Computed values

With rev-vdW-DF2 on r2SCAN+rVV10 geometries, we obtain for the reaction Si-N + CH3OH → Si-OCH3 + H-N of one molecule with one Si-N bond in amorphous SiBCN with 8% H (modelled as Si28B24N54C8H10) (at one 1.77 Å bond picked for a low transition state, with the attacked Si bonded to 3 N and 1 C, and the leaving N to 1 H, 1 B and 1 Si at angles of 108° and 146° to the bond) (remark: not checked against measurements; the glass is a bond-switching model; other bonds change too; this glass's gap and easiest reactions may be those of defects) an energy of the molecular precursor state relative to the gas-phase molecule plus the empty glass of -0.36 eV. Calculations on the reaction Ta-N + NH3 → Ta-NH2 + H-N of one molecule with one Ta-N bond in amorphous-phase Ta3N5 (for one 2.06 Å bond chosen as representative, with 5 N around the Ta under attack and 4 Ta around the leaving N, at 100°, 112° and 134° to the bond) with rev-vdW-DF2 on r2SCAN+rVV10 geometries (remark: not checked against measurements; a learned potential made the glass; other bonds change too; the search is unsure in glasses with a metal) yield an energy of the molecular precursor state relative to the gas-phase molecule plus the empty glass of 0.76 eV. Calculations on the reaction Mg-O + NH3 → Mg-NH2 + H-O of one molecule with one Mg-O bond in amorphous-phase CaMgSi2O6 (at one 2.01 Å bond picked for a low transition state, with the attacked Mg bonded to 4 O, and the leaving O to 1 Si, 2 Mg and 1 Ca at angles of 87°, 113° and 126° to the bond) with rev-vdW-DF2 on r2SCAN+rVV10 geometries (remark: not checked against measurements; a learned potential made the glass; other bonds change too; the search is unsure in glasses with a metal) yield an energy of the molecular precursor state relative to the gas-phase molecule plus the empty glass of -0.35 eV. Calculations on the reaction Ge-Se + HF → Ge-F + H-Se of one molecule with one Ge-Se bond in amorphous-phase GeSe (for one 2.55 Å Ge–Se bond chosen for its low-energy transition state, attacked Ge coordinated by 2 Se, leaving Se by 2 Ge, Ge–Se–Ge angle 107°) with PBE0-D3(BJ) on r2SCAN+rVV10 geometries (remark: not checked against measurements; a learned potential made the glass) yield an energy of the molecular precursor state relative to the gas-phase molecule plus the empty glass of -0.24 eV. Calculations on the reaction Al-O + H2 → Al-H + H-O of one molecule with one Al-O bond in amorphous-phase Al3O3N (at one 1.78 Å bond picked for a low product, with the attacked Al bonded to 4 O and 1 N, and the leaving O to 3 Al at angles of 131° and 134° to the bond) with r2SCAN on r2SCAN+rVV10 geometries (remark: not checked against measurements; a learned potential made the glass; the search is unsure in glasses with a metal) yield an energy of the molecular precursor state relative to the gas-phase molecule plus the empty glass of 0.83 eV. With r2SCAN+rVV10, we obtain for the reaction Si-O + H2S → Si-SH + H-O of one molecule with one Si-O bond in organosilicate glass (SiCOH) in porous form (methyl:Si = 2:3, cell formula Si27C18O45H54) (scissile bond of 1.63 Å chosen to give a low-energy transition structure, attacked Si center bearing 3 O and 1 C, departing O 2-fold coordinated by Si with a bond angle of 144°) (remark: not checked against measurements; the glass is a bond-switching model) an energy of the molecular precursor state relative to the gas-phase molecule plus the empty glass of -0.26 eV. Calculations on the reaction Al-O + H2 → Al-H + H-O of one molecule with one Al-O bond in amorphous LaAlO3 (at one 1.78 Å bond picked as typical, with the attacked Al bonded to 4 O, and the leaving O to 2 Al and 1 La at angles of 114° and 122° to the bond) with PBE0-D3(BJ) on r2SCAN+rVV10 geometries (remark: not checked against measurements; a learned potential made the glass; the search is unsure in glasses with a metal) yield an energy of the molecular precursor state relative to the gas-phase molecule plus the empty glass of 0.10 eV. With r2SCAN on r2SCAN+rVV10 geometries, we obtain for the reaction Si-CH3 + CH3OH → Si-OCH3 + CH4 of one molecule with one Si-CH3 bond in organosilica glass (SiCOH) with equimolar CH3 and Si (model composition Si22C22O33H66) (for one 1.84 Å Si–C bond selected for low transition-state energy, attacked Si coordinated by 3 O and 1 C, leaving C by 3 H and 1 Si, at 111°, 111° and 112° to the breaking bond) (remark: not checked against measurements; the glass is a bond-switching model) an energy of the molecular precursor state relative to the gas-phase molecule plus the empty glass of -0.28 eV. Calculations on the reaction W-O + HBr → W-Br + H-O of one molecule with one W-O bond in amorphous-phase WO3 (chosen W–O bond of 1.69 Å (attacked W: 5 O neighbours, leaving O: 1 W neighbours)) with rev-vdW-DF2 on r2SCAN+rVV10 geometries (remark: not checked against measurements; a learned potential made the glass; its cells are open ones, with large voids; the search is unsure in glasses with a metal) yield an energy of the molecular precursor state relative to the gas-phase molecule plus the empty glass of -0.43 eV. Calculations on the reaction P-O + CH3OH → P-OCH3 + H-O of one molecule with one P-O bond in PSG with a cation fraction P/(P + Si) of 1/9 (model Si32P4O74) (single site chosen for a low-energy product: bond length 1.59 Å, P under attack with 4 O neighbors, departing O with 2 P neighbors and a bond angle of 132°) with rev-vdW-DF2 on r2SCAN+rVV10 geometries (remark: not checked against measurements; the glass is a bond-switching model) yield an energy of the molecular precursor state relative to the gas-phase molecule plus the empty glass of 0.06 eV. Calculations on the reaction Si-O + H2 → Si-H + H-O of one molecule with one Si-O bond in amorphous-phase Al2SiO5 (one representative site: d(Si–O) = 1.64 Å, attacked Si neighbors 4 O, leaving O neighbors 1 Si + 2 Al, ∠Si–O–X = 128°, 132° from this bond) with rev-vdW-DF2 on r2SCAN+rVV10 geometries (remark: not checked against measurements; a learned potential made the glass; the search is unsure in glasses with a metal) yield an energy of the molecular precursor state relative to the gas-phase molecule plus the empty glass of 0.11 eV. With r2SCAN+rVV10, we obtain for the reaction Si-H + HCl → Si-Cl + H2 of one molecule with one Si-H bond in hydrogenated amorphous silicon, with 10% H (modelled as H12Si108) (at one 1.49 Å bond picked as typical, with the attacked Si bonded to 2 H and 2 Si, and the leaving H to 1 Si) (remark: not checked against measurements; a learned potential made the glass; some cells of the glass have a lower form) an energy of the molecular precursor state relative to the gas-phase molecule plus the empty glass of 1.51 eV.